Simulation summary

Formula	Space group	System	Theory	Remark	Substitutional energy [eV]
copper indium telluride	I4̄2d	substitutional Sb on the In site, 1 in every 8 substituted	rev-vdW-DF2	doubtful: it includes the strain energy of another functional's geometry	1.40
ordered WS₀.₅Te₁.₅	Pmn2₁	substitutional P on the S site, 1 in every 4 substituted	LDA	doubtful: it includes the strain energy of another functional's geometry	1.56
Ag₃NO₃Se	R3c	substitutional Ge on the Se site, 1 in every 4 substituted	MACE-MPA-0 (machine-learned potential)	-	-2.02
RuPdGaAl intermetallic	Pmmm	substitutional Zn on the Ga site, 1 in every 8 substituted	r2SCAN	-	-0.01
H2MoO3Cl2	Pmn21	Nb substituting for Mo, 1 in 4	r2SCAN+rVV10	doubtful: it includes the strain energy of another functional's geometry	-0.35
ordered Zr₀.₇₅Ti₀.₂₅Te₂	-	substitutional Cl on the Te site (next to 1 Ti and 2 Zr) in a sheet, 1 in every 24 substituted	SevenNet-0 (machine-learned potential)	-	-1.33
fluorite-type Sn₂Pt	Fm3̄m	substitutional Al on the Pt site, 1 in every 8 substituted	MACE-MPA-0 (machine-learned potential)	-	1.81
HfIrPtNi intermetallic	Pmmm	substitutional Ga on the Pt site, 1 in every 8 substituted	r2SCAN	-	0.52
A15 Nb3Sn	Pm-3n	Mo substituting for Nb, 1 in 24	PET-OMAD-S (machine-learned potential)	-	0.21
Ti₃Nb₂Ru₅ intermetallic	P1̄	substitutional Hf on the Nb site, 1 in every 6 substituted	PBEsol	-	-0.99
SrPt₄In intermetallic	F4̄3m	substitutional Tl on the In site, 1 in every 4 substituted	PBEsol	-	0.34
BeZnI4	C2	S substituting for I, 1 in 24	r2SCAN+D4	doubtful: it includes the strain energy of another functional's geometry	1.47
lanthanum platinum boride LaPt₂B	P3₂12	substitutional Sr on the La site, 1 in every 9 substituted	r2SCAN	-	0.66
titanium gallium oxide Ti₃Ga₂O	P4₁32	substitutional Pb on the Ga site, 1 in every 8 substituted	vdW-DF2	doubtful: it includes the strain energy of another functional's geometry	2.26
ordered GaTe₀.₅S₀.₅	-	substitutional Cd on the Ga site (next to 1 Ga and 3 Te) in a sheet, 1 in every 18 substituted	MACE-MPA-0 (machine-learned potential)	-	0.85
Heusler AlCu₂Ti	-	substitutional Ca on the Ti site, 1 in every 8 substituted	LDA	doubtful: it includes the strain energy of another functional's geometry	0.66
Mg6Si2N	Fm-3m	Sn substituting for Mg, 1 in 48	LDA	doubtful: it includes the strain energy of another functional's geometry	0.87
platinum	Fm3̄m	substitutional Mg, 1 in every 27 substituted	r2SCAN+SOC	-	-2.52
platinum arsenide PtAs	P3̄m1	substitutional Ni on the Pt site, 1 in every 18 substituted	PBEsol	-	0.61
ordered LaAs₀.₅Sb₀.₅	R3̄m	substitutional Bi on the Sb site, 1 in every 7 substituted	r2SCAN	-	0.47
Ta2NbN3	P-6	Mo substituting for Nb, 1 in 6	PET-OMat-S (machine-learned potential)	-	1.75
wurtzite indium arsenide	P6₃mc	substitutional Ge on the In site, 1 in every 18 substituted	PBEsol	doubtful	0.82
V₃Co intermetallic	Pm3̄n	substitutional Fe on the vanadium site, 1 in every 24 substituted	HSE06	-	1.95
LaY₂In₉ intermetallic	P4/mmm	substitutional Sn on the In site (site 3 of 4), 1 in every 18 substituted	r2SCAN	-	0.14
AlGaNSb	Cc	substitutional C on the N site, 1 in every 8 substituted	PBEsol	-	2.31
lanthanum bismuth oxide La₂BiO₂	I4/mmm	substitutional S on the O site, 1 in every 10 substituted	PBEsol	-	4.16
CuPt-type AgPd	-	substitutional In on the Pd site, 1 in every 16 substituted	rev-vdW-DF2	doubtful: it includes the strain energy of another functional's geometry	-0.92
wurtzite-stannite SnHgAg₂Se₄	-	substitutional Si on the Sn site, 1 in every 4 substituted	PBEsol	-	-0.18
pentamagnesium digallide	C2/c	substitutional Zn on the Ga site, 1 in every 8 substituted	HSE06	-	0.39
ordered Hf₀.₅Ti₀.₅Se₁.₅Te₀.₅	P3m1	substitutional Sb on the Te site, 1 in every 4 substituted	PET-OMAD-S (machine-learned potential)	doubtful: it includes the strain energy of another functional's geometry	1.14
ordered In₀.₇₅Ga₀.₂₅S	P2/m	substitutional As on the S site (site 1 of 4), 1 in every 16 substituted	r2SCAN	-	2.17
NpOSe	P4/nmm	substitutional As on the Se site, 1 in every 8 substituted	PET-OMat-S (machine-learned potential)	-	1.64